compound, symmetry, theory, volume [Å³ per atom]
cubic Ir₃Cr, "Pm3̄m, #221", AM05, 13.4